First-principles data

At the r2SCAN with semicore states level, an O atom (bonded to 1 In, 2 Ga and 1 Zn at 1.83 to 2.65 Å) in amorphous InGaZnO<sub>4</sub> with a low mass density of 5.24 g cm⁻³ (melt-quench model no. 8, without defects) (remark: such values missed their lab check; a learned potential made the glass) shows a C_Q(¹⁷O) of -3.32 MHz.